{"formula": "Bi2O2Se", "sg": "I4/mmm", "xc": "DFT (r2SCAN)", "mean phonon frequency (Bi) [cm-1]": 89, "mean phonon frequency (O) [cm-1]": 359, "mean phonon frequency (Se) [cm-1]": 94}